Calculated properties

Q: What does B3LYP-D4/C-PCM with 12 explicit outer waters give for the aqueous [Co(C$_2$H$_2$N$_3$)(H$_2$O)$_5$]⁺ ion (octahedral, quartet, ligand bound by 1 ring N; ligand, in any protonation state: 1,2,3-triazole)?
A: The average Co–N(ring) bond length is 2.103 angstrom, the average Co–OH₂ bond length is 2.152 angstrom, the total number of HBs donated to the outer solvating waters is 9 and the number of solute–outer water hydrogen bonds with the solute as acceptor is 6.